Within LAK on r2SCAN geometries, SrTiO3 in the cubic Pm-3m structure with 2.08% of the O atoms replaced by H (1.0×10²¹ cm⁻³) (periodic array of neutral dopants, at the undoped r2SCAN lattice, no spin-orbit coupling) (remark: the same calculation in HSE06 missed its lab check) is found to have a calculated change in the band gap on doping (between the host-like band edges) of 0.150 eV.